With r2SCAN shifted to the HSE06 gap, we obtain for Cs₄PbNp₃O₁₂ in Im3̄m, no. 229 a RI (long-wavelength limit) of 2.16, an optical dielectric constant of 4.67, a n at 589 nm of 2.25, an Abbe no. of 18, a direct optical absorption onset E_onset at 1 μm⁻¹ of 3.84 eV and a computed E_onset − Eg of 0.56 eV.
With r2SCAN shifted to the HSE06 gap + SOC, we obtain for NaYTe₂ in R3̄m, no. 166 a RI (long-wavelength limit) of 2.57, an optical dielectric constant of 6.59, a n at 589 nm of 2.87, a double refraction at long wavelengths of 0.158, a birefringence at a wavelength of 589 nm of 0.281 and a direct optical absorption onset E_onset at 1 μm⁻¹ of 2.68 eV.
Calculations on HoMoO₄Cl in C2/m, no. 12 with r2SCAN shifted to the HSE06 gap yield a RI (long-wavelength limit) of 1.96, an optical dielectric constant of 3.84, a n at 589 nm of 2.01, a double refraction at long wavelengths of 0.121, a birefringence at a wavelength of 589 nm of 0.134 and an Abbe no. of 28.
Calculations on LiMnP2S6 in C2 with r2SCAN+rVV10 shifted to the HSE06 gap yield a RI (long-wavelength limit) of 2.76, an optical dielectric constant of 7.64, a n at 589 nm of 3.00, a double refraction at long wavelengths of 0.506, a birefringence at a wavelength of 589 nm of 0.831 and a direct optical absorption onset E_onset at 1 μm⁻¹ of 1.03 eV.
Calculations on C₆H₉N₂O₅P in Cc, no. 9 with r2SCAN+rVV10 shifted to the HSE06 gap yield a RI (long-wavelength limit) of 1.66, an optical dielectric constant of 2.74, a n at 589 nm of 1.68, a double refraction at long wavelengths of 0.229, a birefringence at a wavelength of 589 nm of 0.251 and an Abbe no. of 33.
With r2SCAN shifted to the HSE06 gap, we obtain for MgP2 in Pna21 a RI (long-wavelength limit) of 2.60, an optical dielectric constant of 6.78, a n at 589 nm of 2.88, a double refraction at long wavelengths of 0.187, a birefringence at a wavelength of 589 nm of 0.301 and a direct optical absorption onset E_onset at 1 μm⁻¹ of 2.32 eV.
With r2SCAN shifted to the HSE06 gap, we obtain for SrCa₂IrO₆ in P2₁/c, no. 14 a RI (long-wavelength limit) of 2.28, an optical dielectric constant of 5.19, a n at 589 nm of 2.63, a double refraction at long wavelengths of 0.119, a birefringence at a wavelength of 589 nm of 0.319 and a direct optical absorption onset E_onset at 1 μm⁻¹ of 2.31 eV.
With r2SCAN+U shifted to the HSE06 gap, we obtain for Li₆VCl₈ Suzuki phase a RI (long-wavelength limit) of 1.71, an optical dielectric constant of 2.94, a n at 589 nm of 1.73, an Abbe no. of 53, a direct optical absorption onset E_onset at 1 μm⁻¹ of 5.66 eV and a computed E_onset − Eg of 1.14 eV.
With r2SCAN+rVV10 shifted to the HSE06 gap, we obtain for CsAg₂InBr₆ in R3, no. 146 a RI (long-wavelength limit) of 2.00, an optical dielectric constant of 4.02, a n at 589 nm of 2.09, a double refraction at long wavelengths of 0.009, a birefringence at a wavelength of 589 nm of 0.006 and a direct optical absorption onset E_onset at 1 μm⁻¹ of 2.86 eV.
Calculations on LiMn₃Ti₂O₁₀ in P1, no. 1 with r2SCAN+U shifted to the HSE06 gap yield a RI (long-wavelength limit) of 2.25, an optical dielectric constant of 5.08, a n at 589 nm of 2.37, a double refraction at long wavelengths of 0.189, a birefringence at a wavelength of 589 nm of 0.241 and an Abbe no. of 13.
Calculations on V₂SiO₅ in Fddd, no. 70 with r2SCAN+U shifted to the HSE06 gap yield a RI (long-wavelength limit) of 1.94, an optical dielectric constant of 3.77, a n at 589 nm of 1.99, a double refraction at long wavelengths of 0.106, a birefringence at a wavelength of 589 nm of 0.111 and an Abbe no. of 24.
Calculations on C₁₀H₆BrNO₂ in P1̄, no. 2 with r2SCAN+rVV10 shifted to the HSE06 gap yield a RI (long-wavelength limit) of 2.04, an optical dielectric constant of 4.18, a n at 589 nm of 2.34, a double refraction at long wavelengths of 1.003, a birefringence at a wavelength of 589 nm of 1.564 and a direct optical absorption onset E_onset at 1 μm⁻¹ of 2.59 eV.
Calculations on KInSiSe₂S in C2/m, no. 12 with r2SCAN+rVV10 shifted to the HSE06 gap yield a RI (long-wavelength limit) of 2.49, an optical dielectric constant of 6.21, a n at 589 nm of 2.82, a double refraction at long wavelengths of 0.111, a birefringence at a wavelength of 589 nm of 0.251 and a direct optical absorption onset E_onset at 1 μm⁻¹ of 2.38 eV.
With r2SCAN+rVV10 shifted to the HSE06 gap, we obtain for Cs₂ThSnTe₄ in P2/m, no. 10 a RI (long-wavelength limit) of 2.77, an optical dielectric constant of 7.68, a n at 589 nm of 3.45, a double refraction at long wavelengths of 0.370, a birefringence at a wavelength of 589 nm of 1.017 and a direct optical absorption onset E_onset at 1 μm⁻¹ of 2.08 eV.
With r2SCAN shifted to the HSE06 gap, we obtain for CsCaPdF₆ in Imma, no. 74 a RI (long-wavelength limit) of 1.66, an optical dielectric constant of 2.75, a n at 589 nm of 1.73, a double refraction at long wavelengths of 0.143, a birefringence at a wavelength of 589 nm of 0.277 and an Abbe no. of 8.3.
With r2SCAN shifted to the HSE06 gap, we obtain for La₄O₃N₂ in C2/m, no. 12 a RI (long-wavelength limit) of 2.25, an optical dielectric constant of 5.07, a n at 589 nm of 2.36, a double refraction at long wavelengths of 0.051, a birefringence at a wavelength of 589 nm of 0.058 and a direct optical absorption onset E_onset at 1 μm⁻¹ of 3.26 eV.